* NbNa2I6 (R-3): r2SCAN+rVV10 shifted to the HSE06 gap static index of refraction (electronic only) 2.35, ion-clamped dielectric constant 5.53, optical constant n at 589 nm 2.56, birefringence Δn at long wavelengths 0.084, birefringence value (Δn) at λ = 589 nm 0.348, photon energy at which the direct absorption coefficient reaches 1 μm⁻¹ 1.23 eV
* PaGaSr2O6 (P21/c): r2SCAN shifted to the HSE06 gap static index of refraction (electronic only) 1.93, ion-clamped dielectric constant 3.73, optical constant n at 589 nm 1.96, birefringence Δn at long wavelengths 0.011, birefringence value (Δn) at λ = 589 nm 0.012, constringence 47
* TaFeZn2O6 (P21/m): r2SCAN+U shifted to the HSE06 gap static index of refraction (electronic only) 2.22, ion-clamped dielectric constant 4.93, optical constant n at 589 nm 2.30, birefringence Δn at long wavelengths 0.055, birefringence value (Δn) at λ = 589 nm 0.062, constringence 20
* HgMgTe2 (R3m): r2SCAN+rVV10 shifted to the HSE06 gap static index of refraction (electronic only) 2.82, ion-clamped dielectric constant 7.94, optical constant n at 589 nm 3.04, birefringence Δn at long wavelengths 0.122, birefringence value (Δn) at λ = 589 nm 0.006, photon energy at which the direct absorption coefficient reaches 1 μm⁻¹ 1.06 eV
* rubidium metazirconate (Cmcm): r2SCAN shifted to the HSE06 gap static index of refraction (electronic only) 1.76, ion-clamped dielectric constant 3.10, optical constant n at 589 nm 1.79, birefringence Δn at long wavelengths 0.057, birefringence value (Δn) at λ = 589 nm 0.060, constringence 41
* NpBa2Na3S6 (C2/m): r2SCAN+rVV10 shifted to the HSE06 gap static index of refraction (electronic only) 2.23, ion-clamped dielectric constant 4.96, optical constant n at 589 nm 2.46, birefringence Δn at long wavelengths 0.076, birefringence value (Δn) at λ = 589 nm 0.131, photon energy at which the direct absorption coefficient reaches 1 μm⁻¹ 2.23 eV
* C8H6ClNO2 (P212121): r2SCAN+rVV10 shifted to the HSE06 gap static index of refraction (electronic only) 1.82, ion-clamped dielectric constant 3.31, optical constant n at 589 nm 1.87, birefringence Δn at long wavelengths 0.159, birefringence value (Δn) at λ = 589 nm 0.169, constringence 20
* AlHoF6 (Fm-3m): r2SCAN shifted to the HSE06 gap (remark: 4f levels left out) static index of refraction (electronic only) 1.36, ion-clamped dielectric constant 1.86, optical constant n at 589 nm 1.37, constringence 110, photon energy at which the direct absorption coefficient reaches 1 μm⁻¹ 10.20 eV, computed absorption edge offset above Eg 0.66 eV
* MoCaSrBaO6 (F-43m): r2SCAN shifted to the HSE06 gap static index of refraction (electronic only) 2.12, ion-clamped dielectric constant 4.50, optical constant n at 589 nm 2.20, constringence 18, photon energy at which the direct absorption coefficient reaches 1 μm⁻¹ 3.83 eV, computed absorption edge offset above Eg 0.39 eV
* Ti4GaSe4S4 (F-43m): r2SCAN shifted to the HSE06 gap static index of refraction (electronic only) 3.36, ion-clamped dielectric constant 11.3, optical constant n at 589 nm 3.31, photon energy at which the direct absorption coefficient reaches 1 μm⁻¹ 1.26 eV, computed absorption edge offset above Eg 0.34 eV, photon energy at which the direct absorption coefficient reaches 10 μm⁻¹ 1.36 eV
* C7H7N13O7 (P-1): r2SCAN+rVV10 shifted to the HSE06 gap static index of refraction (electronic only) 1.87, ion-clamped dielectric constant 3.50, optical constant n at 589 nm 1.95, birefringence Δn at long wavelengths 0.613, birefringence value (Δn) at λ = 589 nm 0.722, constringence 14
* VSe3 (P21/m): r2SCAN+rVV10 shifted to the HSE06 gap static index of refraction (electronic only) 3.66, ion-clamped dielectric constant 13.4, optical constant n at 589 nm 4.27, birefringence Δn at long wavelengths 1.073, birefringence value (Δn) at λ = 589 nm 1.204, photon energy at which the direct absorption coefficient reaches 1 μm⁻¹ 0.98 eV
* TiFeBi2O6 (Pm): r2SCAN+U shifted to the HSE06 gap static index of refraction (electronic only) 2.32, ion-clamped dielectric constant 5.39, optical constant n at 589 nm 2.47, birefringence Δn at long wavelengths 0.074, birefringence value (Δn) at λ = 589 nm 0.089, photon energy at which the direct absorption coefficient reaches 1 μm⁻¹ 2.18 eV
* Ni3B7O13I (F-43c): r2SCAN+U shifted to the HSE06 gap static index of refraction (electronic only) 1.91, ion-clamped dielectric constant 3.66, optical constant n at 589 nm 1.96, constringence 22, photon energy at which the direct absorption coefficient reaches 1 μm⁻¹ 4.01 eV, computed absorption edge offset above Eg 0.00 eV
* UYF6 (Fm-3m): r2SCAN+U shifted to the HSE06 gap static index of refraction (electronic only) 1.42, ion-clamped dielectric constant 2.03, optical constant n at 589 nm 1.45, photon energy at which the direct absorption coefficient reaches 1 μm⁻¹ 3.52 eV, computed absorption edge offset above Eg 1.32 eV, photon energy at which the direct absorption coefficient reaches 10 μm⁻¹ 3.56 eV
* LiNaPo (Pnma): r2SCAN shifted to the HSE06 gap + SOC static index of refraction (electronic only) 2.53, ion-clamped dielectric constant 6.38, optical constant n at 589 nm 2.81, birefringence Δn at long wavelengths 0.017, birefringence value (Δn) at λ = 589 nm 0.042, photon energy at which the direct absorption coefficient reaches 1 μm⁻¹ 1.42 eV